| Crystal | Symmetry | Theory | Result |
|---|---|---|---|
| ZnNiGeO4 | P4_122, #91 | Boltzmann equation in r2SCAN+U | relative contribution of phonon coherences to the lattice thermal conductivity at 300 K (BTE, r2SCAN+U) 2.50 %; r2SCAN+U BTE mode-averaged phonon linewidth normalized by frequency at 300 K 1.13 % |
| PbCr2SeO8 | Cmmm, #65 | Boltzmann equation in r2SCAN+U | relative contribution of phonon coherences to the lattice thermal conductivity at 300 K (BTE, r2SCAN+U) 2.00 %; r2SCAN+U BTE mode-averaged phonon linewidth normalized by frequency at 300 K 1.20 % |
| Fe2WO6 | Pbcn, #60 | Boltzmann equation in r2SCAN+U | relative contribution of phonon coherences to the lattice thermal conductivity at 300 K (BTE, r2SCAN+U) 13.48 %; r2SCAN+U BTE mode-averaged phonon linewidth normalized by frequency at 300 K 2.60 % |
| Ba2GdCu3O6 | P4/mmm, #123 | Boltzmann equation in r2SCAN+U | relative contribution of phonon coherences to the lattice thermal conductivity at 300 K (BTE, r2SCAN+U) 7.32 %; r2SCAN+U average phonon linewidth-to-frequency ratio at 300 K 3.2 % |